First-principles data

When Bi2STeI2 (Pm) is calculated with GW (G0W0@PBEsol), the calculated energy band gap is 1.9 eV.